Calculations on the reaction Cl* + H* → HCl(g) (recombinative desorption) at neighbouring atoms of two dimers in one row (Si-Cl and Si-H) on otherwise H-passivated Si(001) 2×1 strained −3.0% in plane (2.22 nm² cell) with r²SCAN+rVV10 (remark: the saddle may be that of another motion) yield a ΔE_ZPE of activation of -0.05 eV.